{"formula": "substitutional Si at the Al site of the Σ5 (310)[001] symmetric tilt grain boundary in CsCl-type RhAl", "case": "solute on the Al site 1.9 Å away from the interface plane, boundary area of 0.84 nm² per solute atom", "xc": "DFT-r2SCAN", "remark": "not checked against measurements", "segregation energy from a substitutional site in bulk RhAl (negative if bound) [eV]": -0.41}